DFT results

Task: estimate the r2SCAN ΔSCF on r2SCAN+rVV10 geometries result for a C atom (bonded to 2 O and C) of intact adsorbed EtCOOH on pristine rhodium (111) substrate (coverage 1.01 per nm²) (remark: not checked against measurements).
Answer: core-level C 1s binding-energy shift (relative to C bonded to 2 O and C in gaseous EtCOOH, after adding the adsorbate-free surface's work function) -2.21 eV, initial-state part of the C 1s shift (relative to C bonded to 2 O and C in gaseous EtCOOH, after adding the adsorbate-free surface's work function) 1.59 eV and final-state (screening) part of the C 1s shift (relative to C bonded to 2 O and C in gaseous EtCOOH, after adding the adsorbate-free surface's work function) -3.80 eV

Task: estimate the RPBE ΔSCF on r2SCAN+rVV10 geometries result for a C atom (bonded to H and 2 C, and to Ru of the surface) of intact adsorbed MgCp2 on (2×2)-O_hcp/Ru(0001) at θ_O = 0.25 (coverage 0.99 per nm²) (remark: not checked against measurements; partly dissociated, with a bond stretched by over 18%).
Answer: core-level C 1s binding-energy shift (relative to C bonded to H, 2 C and Mg in gaseous MgCp2, after adding the adsorbate-free surface's work function) -1.34 eV

Task: estimate the PBEsol ΔSCF on r2SCAN+rVV10 geometries result for a C atom (in C6H16HfN2; bonded to 3 H and N; one of 2 alike) of the adsorbed product of the step O-H* + O-Hf(NEtMe)3* → (O)2Hf(NEtMe)2* + HNEtMe (earlier: Hf(NEtMe)4 binds at O-H and loses NEtMe as HNEtMe) on hydroxylated α-Al2O3(0001) termination with 15.3 μ-OH/nm² (coverage 0.73 per nm²) (remark: not checked against measurements; the product may have lower forms).
Answer: core-level C 1s binding-energy shift (relative to C bonded to 3 H and N in gaseous Hf(NEtMe)4) -1.09 eV

Task: estimate the HSE06 ΔSCF on r2SCAN+rVV10 geometries result for a C atom (bonded to 3 F and C; one of 2 alike) of intact adsorbed hexafluoroacetylacetone (enol) on bare monoclinic ZrO2(-111) (coverage 0.75 per nm²) (remark: not checked against measurements; at best metastable, as a reacted form is lower).
Answer: core-level C 1s binding-energy shift (relative to C bonded to 3 F and C in gaseous Hhfac, 1.34, 1.34, 1.34 and 1.52 Å from its heavy neighbours) -1.81 eV

Q: What does r2SCAN ΔSCF on r2SCAN+rVV10 geometries give for a C atom (in C8H24N4Ta; bonded to 3 H and N; one of 8 alike) of reacted Ta(NMe2)5 (split into C8H24N4Ta (on Co and Si) and C2H6N (on Si)) on adsorbate-free CoSi2(111) cut to expose an intact Si-Co-Si sandwich layer (coverage 0.91 per nm²) (remark: not checked against measurements; other products may be lower)?
A: The core-level C 1s binding-energy shift (relative to C bonded to 3 H and N in gaseous Ta(NMe2)5, after adding the adsorbate-free surface's work function) is -0.27 eV, the initial-state part of the C 1s shift (relative to C bonded to 3 H and N in gaseous Ta(NMe2)5, after adding the adsorbate-free surface's work function) is 1.70 eV and the final-state (screening) part of the C 1s shift (relative to C bonded to 3 H and N in gaseous Ta(NMe2)5, after adding the adsorbate-free surface's work function) is -1.97 eV.

Task: estimate the r2SCAN ΔSCF on r2SCAN+rVV10 geometries result for a C atom (in a molecule with no bond to the surface; bonded to 3 H and O) of intact adsorbed MeOH on a-SiO2 functionalized with OH at 4.1 groups/nm² (coverage 0.69 per nm²) (remark: not checked against measurements; one small patch, and a learned potential made the glass; the surface is metastable, as it has a lower form).
Answer: core-level C 1s binding-energy shift (relative to C bonded to 3 H and O in gaseous MeOH) -0.31 eV, initial-state part of the C 1s shift (relative to C bonded to 3 H and O in gaseous MeOH) 0.59 eV and final-state (screening) part of the C 1s shift (relative to C bonded to 3 H and O in gaseous MeOH) -0.90 eV

Task: estimate the RPBE ΔSCF on r2SCAN+rVV10 geometries result for a C atom (bonded to 3 H and C; C-C 1.50 Å) of intact adsorbed acetone on pristine tungsten (110) substrate (coverage 0.88 per nm²) (remark: not checked against measurements).
Answer: core-level C 1s binding-energy shift (relative to C bonded to 3 H and C in gaseous acetone, after adding the adsorbate-free surface's work function) -1.77 eV

Task: estimate the r2SCAN ΔSCF on r2SCAN+rVV10 geometries result for a C atom (in CH3O; bonded to 3 H and O) of the adsorbed product of the step MeOH → OMe* + H* (MeOH dissociates at a bond to H) on p(2×1)-O/Mo(110) (0.5 ML, threefold hollow) (coverage 0.89 per nm²) (remark: not checked against measurements; the product may have lower forms).
Answer: core-level C 1s binding-energy shift (relative to C bonded to 3 H and O in gaseous MeOH, after adding the adsorbate-free surface's work function) -1.44 eV, initial-state part of the C 1s shift (relative to C bonded to 3 H and O in gaseous MeOH, after adding the adsorbate-free surface's work function) 1.28 eV and final-state (screening) part of the C 1s shift (relative to C bonded to 3 H and O in gaseous MeOH, after adding the adsorbate-free surface's work function) -2.72 eV

Q: What does RPBE ΔSCF on r2SCAN+rVV10 geometries give for a C atom (bonded to 3 C) of intact adsorbed benzaldehyde on O-terminated TiN(111) (1 ML of O on the sites of the next N layer, with H on one third of the O atoms) (coverage 1.08 per nm²) (remark: not checked against measurements; an idealized termination; a bond of the surface opens)?
A: The core-level C 1s binding-energy shift (relative to C bonded to 3 C in gaseous benzaldehyde, after adding the adsorbate-free surface's work function) is -2.62 eV.

Task: estimate the PBEsol ΔSCF on r2SCAN+rVV10 geometries result for a C atom (bonded to H, 2 C and Ru; C-C 1.42 to 1.43 Å, C-Ru 2.22 Å; one of 3 alike) of intact adsorbed Ru(EtCp)2 on clean (110)-oriented RuAl surface (coverage 1.00 per nm²) (remark: not checked against measurements; partly dissociated, with a bond stretched by over 18%; at best metastable, as a reacted form is lower; a charge-transfer final state, so the main line may lie higher).
Answer: core-level C 1s binding-energy shift (relative to C bonded to H, 2 C and Ru in gaseous Ru(EtCp)2, 1.43, 1.43 and 2.18 Å from its heavy neighbours, after adding the adsorbate-free surface's work function) -0.26 eV

Task: estimate the r2SCAN ΔSCF on r2SCAN+rVV10 geometries result for a C atom (in C3H10NSi; bonded to 3 H and Si; one of 3 alike) of reacted SiMe3(NHSiMe3) (split into C3H9Si (on Si) and C3H10NSi (on Si)) on clean Si(100)-p(2×2) surface with asymmetric dimers (coverage 0.85 per nm²) (remark: not checked against measurements; other products may be lower).
Answer: core-level C 1s binding-energy shift (relative to C bonded to 3 H and Si in gaseous SiMe3(NHSiMe3)) -0.71 eV, initial-state part of the C 1s shift (relative to C bonded to 3 H and Si in gaseous SiMe3(NHSiMe3)) 0.67 eV and final-state (screening) part of the C 1s shift (relative to C bonded to 3 H and Si in gaseous SiMe3(NHSiMe3)) -1.38 eV

Q: What does PBEsol ΔSCF on r2SCAN+rVV10 geometries give for a C atom (bonded to H, N and C; one of 2 alike) of intact adsorbed pyridine on a-HfO2 with F coverage of 6.7 nm⁻² (coverage 0.84 per nm²) (remark: not checked against measurements; one small patch, and a learned potential made the glass; the surface is metastable, as it has a lower form)?
A: The core-level C 1s binding-energy shift (relative to C bonded to H, N and C in gaseous pyridine) is 0.17 eV.